AlK2LiP2 in Ibam, #72, (010) facet, outermost layer K, subsurface P, from the bulk band edges by r2SCAN (remark: The ionisation energy lies outside the usual range, so it may be wrong) -> electron affinity -0.5 eV
cubic BiMn7O12 by r2SCAN -> nearest neighbours (Mn–O) 1.93 Å, nearest neighbours (Bi–O) 2.65 Å
3R-CaSi2 in R-3m, #166, (0001) facet, outermost layer Ca, subsurface Si by r2SCAN -> work function 3.6 eV
Cu2HgSiTe3Se in Cm, F on Se's site, in the growth that favours it most by r2SCAN+rVV10 with HSE06 band edges -> formation energy with Fermi level in mid gap 1.67 eV
KAu(IO3)4 in C2, K vacancy by r2SCAN with HSE06 band edges (remark: further charges may be stable) -> emission width at 300 K (electron capture at charge 0) 0.71 eV
O2Sr in C2/c, #15, F_O defect by r2SCAN with HSE06 band edges -> unpaired electrons (charge +1) 0.00, unpaired electrons (charge 0) 1, unpaired electrons (charge -1) 0.00
Mo2.25Ta0.75B2 in P4/mbm, #127, configurationally random alloy by r2SCAN -> energy of formation -0.5 eV/atom
trigonal FOY, Zr_Y defect, at the chemical potential limit most favorable to the defect by r2SCAN with HSE06 band edges -> formation energy with Fermi level at valence band top (charge +1) -4.12 eV, formation energy with Fermi level at valence band top (charge 0) 1.40 eV, formation energy with Fermi level at valence band top (charge -1) 7.33 eV, formation energy with Fermi level at valence band top (charge -2) 13.64 eV, formation energy with Fermi level at valence band top (charge -3) 20.20 eV